DFT results

monoclinic La2Ni2O5 [C2/c], O self-interstitial by r2SCAN+U => E_bind (single O interstitial) 1.69 eV, volume change on inserting one O atom 4.1 Å³, change in the cell's net magnetic moment due to a single oxygen interstitial 0.00 Bohr magnetons, abs(ΔV) for one added O atom 4.1 Å³
Ba3Fe2TiO8 [P4/mmm], interstitial O by r2SCAN+U (remark: may include the filling of a band) => E_bind (single O interstitial) 0.76 eV